Computed values

DFT-r2SCAN predicts that Ba<sub>3</sub>Sc<sub>2</sub>UO<sub>9</sub> (No. 164) has an electrons per atom (filled shells, Ba 5p) of 5.9, a band centre from the valence band top (filled shells, Ba 5p) of -10.89 eV, an electrons per atom (filled shells, Sc 3d) of 1.3, a band centre from the valence band top (filled shells, Sc 3d) of -2.15 eV, an electrons per atom (filled shells, U 6d) of 1.9 and a band centre from the valence band top (filled shells, U 6d) of -3.34 eV.
DFT-r2SCAN predicts that Ni<sub>7</sub>GaSi<sub>2</sub> (No. 139) has an electrons per atom (filled shells, Ni 3d) of 8.9, a band centre from the Fermi level (filled shells, Ni 3d) of -2.14 eV, an electrons per atom (filled shells, Ga 4s) of 1.3, a band centre from the Fermi level (filled shells, Ga 4s) of -7.57 eV, an electrons per atom (filled shells, Ga 4p) of 2.6 and a band centre from the Fermi level (filled shells, Ga 4p) of -4.05 eV.
r²SCAN+rVV10 predicts that C<sub>14</sub>H<sub>16</sub>N<sub>2</sub>OS (No. 4) has an electrons per atom (filled shells, N 2p) of 3.3, a band centre from the valence band top (filled shells, N 2p) of -3.73 eV, an electrons per atom (filled shells, S 3p) of 3.8 and a band centre from the valence band top (filled shells, S 3p) of -3.40 eV.
DFT-r2SCAN gives Sr<sub>3</sub>Si<sub>4</sub>P<sub>6</sub> (No. 11) an electrons per atom (filled shells, Si 3p) of 2.5, an electrons per atom (filled shells, P 3p) of 4.2 and a band centre from the valence band top (filled shells, P 3p) of -2.64 eV.
DFT-r2SCAN predicts that GaCmO<sub>3</sub> (No. 62) has an electrons per atom (filled shells, Cm 5f) of 7.1, a band centre from the valence band top (filled shells, Cm 5f) of -0.79 eV, an electrons per atom (filled shells, O 2p) of 4.9 and a band centre from the valence band top (filled shells, O 2p) of -2.59 eV.
DFT-r2SCAN gives BaCaAu<sub>2</sub> (No. 38) an electrons per atom (filled shells, Ba 5p) of 6.0, a band centre from the Fermi level (filled shells, Ba 5p) of -14.06 eV, an electrons per atom (filled shells, Au 5d) of 9.8 and a band centre from the Fermi level (filled shells, Au 5d) of -4.72 eV.
DFT-r2SCAN gives Ra<sub>3</sub>CaF<sub>8</sub> (No. 139) an electrons per atom (filled shells, F 2p) of 5.8 and a band centre from the valence band top (filled shells, F 2p) of -0.85 eV.
r²SCAN+rVV10 gives Cs<sub>3</sub>AgSe<sub>2</sub> (No. 167) an electrons per atom (filled shells, Cs 5p) of 6.0, a band centre from the valence band top (filled shells, Cs 5p) of -8.39 eV, an electrons per atom (filled shells, Ag 4d) of 9.8, a band centre from the valence band top (filled shells, Ag 4d) of -3.43 eV, an electrons per atom (filled shells, Se 4p) of 5.2 and a band centre from the valence band top (filled shells, Se 4p) of -0.80 eV.
r²SCAN+rVV10 gives Cs<sub>6</sub>Dy<sub>21</sub>S<sub>34</sub>Cl (No. 12) an electrons per atom (filled shells, Cs 5p) of 6.0, a band centre from the valence band top (filled shells, Cs 5p) of -7.38 eV, an electrons per atom (filled shells, Dy 5d) of 1.8, an electrons per atom (filled shells, S 3p) of 4.8, a band centre from the valence band top (filled shells, S 3p) of -1.71 eV and an electrons per atom (filled shells, Cl 3p) of 5.8.
r²SCAN+rVV10 predicts that Cu<sub>2</sub>HgI<sub>3</sub>Br (No. 8) has an electrons per atom (filled shells, Cu 3d) of 9.9, a band centre from the valence band top (filled shells, Cu 3d) of -1.29 eV, an electrons per atom (filled shells, Hg 5d) of 10, a band centre from the valence band top (filled shells, Hg 5d) of -7.25 eV, an electrons per atom (filled shells, I 5p) of 5.4 and a band centre from the valence band top (filled shells, I 5p) of -3.19 eV.
DFT-r2SCAN gives CaNi<sub>2</sub>Sn<sub>2</sub> (No. 12) an electrons per atom (filled shells, Ni 3d) of 9.0, a band centre from the Fermi level (filled shells, Ni 3d) of -1.77 eV, an electrons per atom (filled shells, Sn 5s) of 1.5, a band centre from the Fermi level (filled shells, Sn 5s) of -7.67 eV, an electrons per atom (filled shells, Sn 5p) of 3.1 and a band centre from the Fermi level (filled shells, Sn 5p) of -3.03 eV.
r²SCAN+rVV10 predicts that C<sub>12</sub>H<sub>11</sub>ClN<sub>4</sub>O<sub>2</sub>Pd (No. 12) has an electrons per atom (filled shells, N 2p) of 3.1, a band centre from the valence band top (filled shells, N 2p) of -6.24 eV, an electrons per atom (filled shells, H 1s) of 0.6, a band centre from the valence band top (filled shells, H 1s) of -6.76 eV, an electrons per atom (filled shells, Cl 3p) of 5.8 and a band centre from the valence band top (filled shells, Cl 3p) of -1.03 eV.
DFT-r2SCAN gives MnIn<sub>12</sub> (No. 204) an electrons per atom (filled shells, Mn 3d) of 5.5, a band centre from the Fermi level (filled shells, Mn 3d) of -3.40 eV, an electrons per atom (filled shells, In 5s) of 1.2, a band centre from the Fermi level (filled shells, In 5s) of -4.84 eV, an electrons per atom (filled shells, In 5p) of 1.8 and a band centre from the Fermi level (filled shells, In 5p) of -3.58 eV.
r²SCAN+U predicts that NaMgFeF6 (P321) has an electrons per atom (filled shells, Fe 3d) of 5.5, a band centre from the valence band top (filled shells, Fe 3d) of -4.99 eV, an electrons per atom (filled shells, F 2p) of 5.8 and a band centre from the valence band top (filled shells, F 2p) of -2.08 eV.
DFT-r2SCAN gives Mg<sub>8</sub>InGa<sub>2</sub> (No. 2) an electrons per atom (filled shells, In 5s) of 1.6, a band centre from the Fermi level (filled shells, In 5s) of -5.59 eV, an electrons per atom (filled shells, In 5p) of 3.3, a band centre from the Fermi level (filled shells, In 5p) of -2.85 eV, an electrons per atom (filled shells, Ga 4s) of 1.7 and a band centre from the Fermi level (filled shells, Ga 4s) of -6.04 eV.
DFT-r2SCAN gives 6H-perovskite Ba₃CeRu₂O₉ an electrons per atom (filled shells, Ba 5p) of 5.9, a band centre from the valence band top (filled shells, Ba 5p) of -12.60 eV, an electrons per atom (filled shells, Ce 5d) of 1.6, a band centre from the valence band top (filled shells, Ce 5d) of -4.32 eV, an electrons per atom (filled shells, Ce 4f) of 1.0 and a band centre from the valence band top (filled shells, Ce 4f) of -2.78 eV.